Calculated properties

hcp Ru (10-13)[1-210] symmetrical tilt grain boundary containing N, interstitial solute, areal density 2.25 nm⁻² by r2SCAN meta-GGA -> shortest N-Ru distance 1.93 Å, Bader charge of the N solute -1.06 e, expansion normal to the boundary, relative to the clean one 0.10 Å
the L12 Al3Sc(111) / 8.1 H atoms per nm² / L12 Al3Sc(111) junction, listed from the bottom up, close-packed rows parallel, the two leads aligned by RPBE (remark: the same calculation in r2SCAN missed its lab check; an idealized interface; a lower structure may exist) -> work of separation (at the weakest cut) 1.14 J/m²
a-InGaO (In:Ga = 1:1), Ga atom (neighbours O at 1.87, 1.90, 1.91, 1.93 and 2.29 Å; nearest metal Ga at 3.10 Å; 3.94 Å from the defect) at an O vacancy (charge +2; the missing O was bonded to 1 In and 2 Ga; nearest metals In at 2.1 Å, Ga at 2.2 Å, Ga at 2.3 Å, Ga at 2.7 Å and Ga at 3.2 Å) by HSE06 ΔSCF on r2SCAN geometries (remark: not checked against measurements; a learned potential made the glass; includes a lasting rearrangement of the glass; without the cell's charged background, about 0.2 eV higher per unit of positive charge) -> core-level Ga 2p binding-energy shift (relative to its element's mean in the defect-free film) -0.05 eV
clean (-111)-oriented slab of monoclinic HfO2, etch step *Hf + *OH + HBr(g) → *Hf-Br + H2O(g) (HBr turning OH into H2O; once the site has reacted with 1 HBr), surface unit cell of 1.31 nm² by RPBE//r2SCAN+rVV10 (remark: not checked against measurements; other bonds change too) -> reaction energy (from the separated reactants to the separated products) 0.03 eV, desorption energy of the gaseous product 0.19 eV
amorphous-phase Si3N4, one Kr atom, passing through the bottleneck of one cell (ring of 5 Si and 5 N), centred 1.04 Å from the nearest atom of the undeformed glass, tightest contact Kr to Si at 2.20 Å by rev-vdW-DF2 on r2SCAN+rVV10 geometries (remark: not checked against measurements; a learned potential made the glass; bonds of the glass change) -> barrier to permeation (highest point of the easiest path through the glass, relative to the free gas) 8.64 eV, barrier to diffusion (highest point of the easiest path through the glass, relative to the lowest site) 6.45 eV
non-crystalline InGaZnO4 formed by cooling at 3 kelvin per picosecond, Ga atom (with a share of the trapped electrons; neighbours O at 1.85, 1.88 and 1.96 Å; nearest metal In at 2.64 Å; 2.63 Å from the defect) at interstitial H (charge -1; as a hydroxyl; nearest metals Ga at 2.4 Å, Zn at 2.6 Å, Ga at 2.6 Å, In at 2.7 Å and In at 2.9 Å) by r2SCAN ΔSCF (remark: not checked against measurements; a learned potential made the glass; metals trap two of the electrons, and in HSE06 such forms are almost never as stable as charge +1; includes a lasting rearrangement of the glass; without the cell's charged background, about 0.2 eV higher per unit of positive charge) -> core-level Ga 2p binding-energy shift (relative to its element's mean in the defect-free film) -0.40 eV
FE BaTiO3 (tetragonal, P4mm, (001) orientation) between the Ru-terminated faces of two RuAl(001) electrodes shorted together, 16 cation planes thick, ending in TiO2 below and BaO above, CsCl-type RuAl strained to fit the film, abrupt single-domain model, at the top electrode by PBEsol on r2SCAN+rVV10 geometries (remark: the same calculation in r2SCAN+rVV10 missed its lab check; the electrode is strained by up to 5.9%; carriers spilled into the film in r2SCAN+rVV10, so barriers and fields reflect a pinned band edge, not the interface; includes any change in the interface's bonding) -> change in the electron barrier on polarization switching (pointing away from the electrode minus toward it) 0.04 eV
bare Cu(111) slab, reaction Ru(tmm)(CO)3 → Ru(tmm)(CO)2* + CO* (Ru(tmm)(CO)3 = tricarbonyl(trimethylenemethane)ruthenium) at a full inhibitor layer of acetylacetone (enol) (bound by Hacac → C5H7O2* + ½ H2; 2.7 per nm²), 1.48 nm² surface unit cell by r2SCAN+rVV10 (remark: the inhibitors move aside, over an unknown barrier) -> Bader charge of the reacting Cu atom at the transition state 0.11 e, Bader charge of the reacting Ru atom at the transition state 0.72 e, Bader charge of the reacting C atom at the transition state 0.55 e
splitting of surface-bound SiH3Cl into surface-bound SiH3 and one chlorine adatom on the silicon/titanium-terminated (131) face of C54 TiSi2 (a-axis shortest, c-axis longest) by rev-vdW-DF2 (remark: this method missed its lab check; it probably has a faster way to split) -> activation barrier from the adsorbed reactant 0.21 eV, energy of the transition state relative to the gas-phase reactant -1.38 eV
gas-phase dissociative ionization e⁻ + MgMe(OH) → Mg(OH) + CH3⁺ + 2 e⁻ by r2SCAN-D4//ωB97X-D3(BJ) (remark: not checked against measurements) -> thermochemical threshold energy at 0 K 12.60 eV
Gd-doped monoclinic HfO2 (P21/c) with Gd on 6.25% of cation sites and charge-compensating vacancies on 1.56% of O sites, lattice-matched to the polar phase's (001) plane under -3% biaxial strain, own minimum-energy orientation, cation disorder from a single Hf30Gd2O63 SQS by r2SCAN+rVV10 -> mean Born effective charge of Gd 3.95 e, mean Born effective charge of Hf 5.12 e, mean Born effective charge of O -2.57 e
m-HfO2(010) with TiN(001) top and bottom electrodes and 3.7 additional O atoms per nm², added O atom (bonded to 2 Hf at 2.03 to 2.17 Å and 2 Ti at 2.07 to 2.51 Å; 2.0 Å into the monoclinic HfO2(010) from the electrode's outer plane) at interstitial O (2.0 Å into the monoclinic HfO2(010) from the electrode's outer plane) in a stack by r2SCAN ΔSCF (remark: atoms' shifts narrowly missed their lab check; one small model of the interface; includes a wider rearrangement of the stack; the oxide's binding energies are probably too high) -> core-level O 1s binding energy (from the Fermi level, calibrated to one measured line) 530.16 eV